Calculated properties

Task: estimate the transition-state theory on rev-vdW-DF2//r²SCAN+rVV10 result for the reaction N-H* + BCl3 → N-BCl2* + HCl (first ligand exchange) on Si(100)-(2×1) fully terminated by H–Si–Si–NH2 dimers, all oriented the same way along the row (A_cell = 1.18 nm²) (remark: r2SCAN+rVV10 missed its lab check on barriers; the products lie above the transition state).
Answer: log10 of the rate constant of crossing the barrier in s⁻¹ (from the adsorbed state, 100 °C) 9.7, log10 of the rate constant of crossing the barrier in s⁻¹ (from the adsorbed state, 200 °C) 10.3, log10 of the rate constant of crossing the barrier in s⁻¹ (from the adsorbed state, 300 °C) 10.7 and log10 of the rate constant of crossing the barrier in s⁻¹ (from the adsorbed state, 400 °C) 10.9